crystal & system & method & remark & transition level above valence band (0/-1) [eV] & transition level below conduction band (0/-1) [eV] \\
\hline
calcite-type BInO$_{3}$ & C$_{\mathrm{O}}$ & r²SCAN with HSE06 band edges & further charges may be stable & 3.04 & 1.67 \\